RbMnBi (P4/nmm)
functional: rev-vdW-DF2
volume: 32.2 Å³ per atom

ScO$_{3}$ (Cmcm)
functional: BLYP
volume: 10.5 Å³ per atom

AlSBr (P2$_{1}$/m)
functional: r2SCAN+D3(BJ)
volume: 26.5 Å³ per atom

MgZn$_{3}$Hg$_{2}$Te$_{6}$ (C2), (001) plane strained biaxially by -1.6%
functional: DFT (PBEsol)
volume: 30.5 Å³ per atom

BeZrIrAl (P-43m)
functional: DFT (PBEsol)
volume: 14.8 Å³ per atom

Sr$_{2}$LaInTe$_{4}$ (P2/m)
functional: HSE06 hybrid DFT
volume: 37.0 Å³ per atom

W₃ReS₇Te (P3m1, trigonal)
functional: rev-vdW-DF2
volume: 18.8 Å³ per atom

ordered In$_{0.5}$Al$_{0.5}$S (Cm)
functional: HSE06 hybrid DFT
volume: 25.8 Å³ per atom